Computed values

With optB88-vdW//r2SCAN+rVV10, we obtain for the reaction Hf(NMe2)4 → HfC8H24N4(H)* (in which the surface's O-H bond parts, with what it took from the surface in brackets; Hf(NMe2)4 = tetrakis(dimethylamido)hafnium) at a full inhibitor layer of isopropanol (bound by iPrOH + OH* → C3H7O* + H2O; 5.0 per nm²) on amorphous HfO₂ surface bearing 6.7 OH groups per nm² (cell footprint 1.19 nm²) (remark: not checked against measurements; a product has no bond to the surface, and might desorb; one patch of a glass that a learned potential made) a reaction energy (from the separated reactants to the adsorbed products) of 0.27 eV.